Simulation summary

crystal & symmetry & system & method & remark & result & measured \\
\hline
orthorhombic ordered Cd0.5Zn0.5S & Pmc21 & (0 1 0) facet, 13.8-Å-thick slab & HISS & - & calculated electronic band gap 3.25 eV & - \\
orthorhombic TaCoGe & Pnma & - & r²SCAN & - & calculated electronic band gap 0.00 eV & - \\
hexagonal BiSeBr & P63mc & 2D sheet, number of layers: 2 & HSE12 & - & calculated electronic band gap 2.10 eV & bulk BiSeBr (Pnma): optical gap 1.5 eV (light polarised E parallel to c) \\
monoclinic Sr3Al2Ge4 & C2/m & Hg at the Al position, 1 out of 6 & r2SCAN+SOC & doubtful: it includes the strain energy of another functional's geometry & substitution energy 0.52 eV & - \\
tetragonal Sr4Ca4SiGe3 & I4mm & - & SevenNet-l3i5 (machine-learned potential) & - & transverse elastic wave velocity in the polycrystal 2.013 km/s; Debye temperature from elastic constants 211.1 K & - \\
CuCr2Se4 & I41/amd & Bi substituting for Cu, 1 in 4 & r²SCAN & doubtful: it includes the strain energy of another functional's geometry & substitution energy 0.85 eV & - \\
NaYSSe & R3m & (11-20) surface, 8.0 Å film & r2SCAN+D3(BJ)-ATM & - & VBM depth below vacuum 5.14 eV & - \\
hexagonal MoNi5 & P-62m & - & GGA-PBEsol & - & density of states within about 0.4 eV of the Fermi energy 1.137 states/eV per atom & - \\
triclinic KGeTe3 & P-1 & - & DD-r2SCANH & - & calculated largest Eg near the Fermi energy 1.323 eV; calculated gap between the highest occupied and lowest unoccupied levels 1.323 eV & - \\
hexagonal Rb6HgS4 & P63mc & Br at the S position (8-fold site), 1 out of 16 & r2SCAN+rVV10 & doubtful: the moment doesn't fit the electron count, so bands are partly filled on this k-mesh & total spin magnetic moment of the cell 0.556 μB; largest local magnetic moment (spin contribution) 0.016 μB & - \\
hexagonal Na2TaVSe4 & P-6m2 & (11-20) facet, 3.5-Å-thick slab & HISS & - & largest local magnetic moment (spin contribution) 1.965 μB & - \\
InGaAl2N4 & I-42m & neutral Ga-on-Al antisite, 32-atom cell & DD-RSH-CAM & - & calculated largest Eg near the Fermi energy 3.639 eV; calculated gap between the highest occupied and lowest unoccupied levels 3.639 eV & - \\